{"compound": "TlK2PO4", "space_group": "Imm2", "system": "-1.5% (001) biaxial strain", "method": "HLE17", "computed minimum direct energy gap [eV]": 4.891}
{"compound": "HgK4P2", "space_group": "R-3m", "method": "DFT-PBEsol", "computed minimum direct energy gap [eV]": 1.087}